crystal, symmetry, functional, remark, energy of mixing from TiTaC2 and TiNbC2 in the P2/m structure [meV/atom]
monoclinic Ti₃Ta₂NbC₆, P2/m, PBE, doubtful: it includes the strain energy of another functional's geometry, -1.192